DFT results

DFT (PBEsol) run on EuPb₃ (P4/mmm) finished: electronic DOS in a window of about ±0.4 eV centered on the Fermi energy = 1.055 states/eV per atom, largest atomic spin magnetic moment = 6.565 μ_B
DFT (PBEsol) run on HfO₄Si (P2), -1.5% uniaxial strain along [010] finished: computed minimum direct band gap = 4.723 eV
PET-MAD-S 1.6 (machine-learned potential) run on Re (P6₃/mmc), +1% uniaxial strain along [0001] (remark: without LO-TO splitting) finished: highest optical phonon frequency at Γ = 151 cm⁻¹
r2SCANh run on Sc2InGaSe6 (R3) finished: computed minimum direct band gap = 1.367 eV
MACE-MPA-0 (machine-learned potential) run on MgO (Pm-3n) finished: energy difference ΔE with respect to the wurtzite phase = 59.50 meV per atom
DFT (PBE) run on TaWS2Se2 (P3m1) finished: electronic DOS in a window of about ±0.2 eV centered on the Fermi energy = 0.431 states/eV per atom
DFT (r2SCAN) run on S₄Se₂Sn₃ (P3m1) (remark: doubtful: it includes the strain energy of another functional's geometry) finished: total energy with respect to the P3̄m1 configuration with 17% unlike-atom pairs = 2.037 meV per atom
DFT (PBE) run on BaSrTi2O6 (Amm2), +3.6% shear strain between [010] and [001] finished: strain energy = 0.630 meV per atom, tangential stress = 0.468 GPa
DFT (LDA) run on InPd₂Sb (P2₁), at 4 GPa (remark: doubtful) finished: electronic DOS in a window of about ±0.2 eV centered on the Fermi energy = 0.287 states/eV per atom
HSE06@PBE run on CdSe₃TeZn₃ (Cm), -2.4% uniaxial strain along [010] finished: computed band-gap energy = 1.06 eV
Stillinger-Weber (force field) run on ordered Cd₀.₅Zn₀.₅S (P3m1), +2% uniaxial strain along [11-20] finished: strain energy = 3.003 meV per atom, axial stress under uniaxial loading (tensile positive) = 2.165 GPa
DFT (PBEsol) run on ordered Cs₀.₅Rb₀.₅H (R3̄m) finished: unit-cell parameter a = 4.296 Å, lattice constant c = 21.21 Å, ρ_calc = 3.239 g cm⁻³, mean distance to the closest neighbouring atom = 3.018 Å
DFT (PBE) run on AlC₂Ti₃ (P6₃/mmc) finished: enthalpy of formation = -0.84 eV/atom
Stillinger-Weber (force field) run on Cd₂Hg₅Se₇ (R3m) finished: frequency of the lowest Γ-point optical mode (negative values denote imaginary frequencies) = 21.30 cm⁻¹
DFT (PBE) run on ordered Mg₀.₈Zn₀.₂S (I4/m) (remark: without LO-TO splitting) finished: highest optical phonon frequency at Γ = 286 cm⁻¹
DFT (PBE) run on ordered GaTe₀.₅S₀.₅ (Ima2) (remark: doubtful: the gap is so narrow that the bands may be crossed or inverted) finished: computed minimum direct band gap = 0.095 eV